Calculated properties

With DFT-r2SCAN, we obtain for a (0001)-oriented Sc3C surface (R-3m, no. 166) (a half-occupied layer of C termination above Sc) a surface energy of 0.94 J/m2.
With DFT-r2SCAN, we obtain for a (130)-oriented Ta2YN4 surface (Cmcm, no. 63) (YN termination above 2 N) a surface energy of 1.44 J/m2.
Calculations on a (110)-oriented gadolinium orthoaluminate surface (Imma, no. 74) (a half-occupied layer of GdO termination above O) with DFT-r2SCAN yield a surface energy of 1.92 J/m2.
Calculations on a (10-10)-oriented AlTa2C MAX phase surface (P6_3/mmc, no. 194) (a half-occupied layer of C termination above Ta2Al) with DFT-r2SCAN yield a surface energy of 2.87 J/m2.